DFT results

At the DFT (LDA) level, a Ga_{Al} center in AlB2P3 (space group Pmm2) (1 out of 8) (remark: doubtful: it includes the strain energy of another functional's geometry) shows a ΔE_sub of 0.24 eV.